We ran HISS on the (0001) surface of VPd3 (space group P63/mmc) (6.6 Å film) (remark: doubtful: it includes the strain energy of another functional's geometry) and found that its γ_surf is 1.15 J/m^2.
We ran r2SCAN on the (11-20) facet of Ru3Ir2Ni (space group P3m1) (8.1 Å film) and found that its γ_surf is 3.27 J/m^2.
We ran PBEsol on the (110) facet of ScZrZn2 (space group P4/mmm) (6.9 Å film) and found that its γ_surf is 1.61 J/m^2.
We ran PET-MAD-S 1.6 (machine-learned potential) on the (10-10) surface of Ra2SrPo3 (space group P-3m1) (13.1 Å film) (remark: doubtful: the cell's symmetry or starting geometry may have kept it from a lower structure) and found that its γ_surf is 0.68 J/m^2.
When the (110) facet of HfTiCu (space group P4/nmm) (4.3 Å film) is calculated with MACE-MPA-0 (machine-learned potential), the γ_surf is 1.61 J/m^2.
We ran r2SCAN on the (100) facet of BaMgBi2 (space group P4/nmm) (7.0 Å film) (remark: doubtful: it includes the strain energy of another functional's geometry) and found that its γ_surf is 0.69 J/m^2.
When the (110) facet of Y2CoZn (space group P4/mmm) (9.6 Å film) is calculated with BLYP (remark: doubtful: it includes the strain energy of another functional's geometry), the γ_surf is 0.95 J/m^2.
We ran PET-OMat-S (machine-learned potential) on the (100) facet of YCo2Si2 (space group I4/mmm) (11.5 Å film) and found that its γ_surf is 2.02 J/m^2.
We ran MACE-MPA-0 (machine-learned potential) on the (100) facet of PbSn4S5 (space group I4) (9.1 Å film) and found that its γ_surf is 0.14 J/m^2.
We ran HSE06 on the (100) surface of Cd2Hg2ZnS5 (space group I-4m2) (4.0 Å film) and found that its γ_surf is 0.25 J/m^2.
We ran r2SCAN+SOC on the (110) facet of Rb2Te5 (space group C2/m) (20.2 Å film) (remark: doubtful: it includes the strain energy of another functional's geometry) and found that its γ_surf is 0.14 J/m^2.
When the (110) facet of Hf2RhAu3 (space group P4mm) (9.8 Å film) is calculated with r2SCAN, the γ_surf is 1.46 J/m^2.
We ran PBEsol on the (010) facet of LiC2HO2 (space group P-1) (4.7 Å film) and found that its γ_surf is 0.28 J/m^2.
We ran HSE06 on the (010) facet of Pd2AsTe (space group P2_1/c) (9.7 Å film) (remark: doubtful: it includes the strain energy of another functional's geometry) and found that its γ_surf is 0.71 J/m^2.
We ran LDA on the (100) facet of WPt4Cu3 (space group I4/mmm) (7.8 Å film) (remark: doubtful: it includes the strain energy of another functional's geometry) and found that its γ_surf is 2.81 J/m^2.
We ran PBEsol on the (110) surface of La5Ag3 (space group P4/mmm) (10.6 Å film) and found that its γ_surf is 0.86 J/m^2.
When the (010) facet of Pb3SeTe2 (space group Pmmn) (12.7 Å film) is calculated with LDA (remark: doubtful: it includes the strain energy of another functional's geometry), the γ_surf is 0.26 J/m^2.
When the (010) facet of WIrRh (space group P2_1/m) (6.5 Å film) is calculated with HISS (remark: doubtful: it includes the strain energy of another functional's geometry), the γ_surf is 3.06 J/m^2.
We ran vdW-DF3-opt1 on the (100) facet of Zr4NbN4 (space group I4/m) (7.1 Å film) (remark: doubtful: it includes the strain energy of another functional's geometry) and found that its γ_surf is 2.39 J/m^2.
We ran MS-PBEl on the (100) facet of Rb2TiCl4Br2 (space group I4/mmm) (14.3 Å film) (remark: doubtful: it includes the strain energy of another functional's geometry) and found that its γ_surf is 0.06 J/m^2.
We ran r2SCAN on the (111) facet of Cr2Pt6B (space group Fm-3m) (13.8 Å film) and found that its γ_surf is 1.75 J/m^2.
When the (11-20) facet of Ti3NiS6 (space group R-3) (8.6 Å film) is calculated with PBEsol, the γ_surf is 0.74 J/m^2.
We ran N12 on the (110) facet of TiRh8 (space group I4/mmm) (22.8 Å film) (remark: doubtful: it includes the strain energy of another functional's geometry) and found that its γ_surf is 2.39 J/m^2.
When the (100) facet of ZrPd3 (space group I4/mmm) (4.0 Å film) is calculated with SOGGA, the γ_surf is 2.26 J/m^2.